First-principles data

Compound & Space group & Functional & Remark & Average distance from the Cr site to its 6 nearest neighbors [angstrom] \\
\hline
Cr$_2$P$_2$O$_7$ (chromium(II) diphosphate) & #12 & DFT (r2SCAN) & not the ground state & 2.246 \\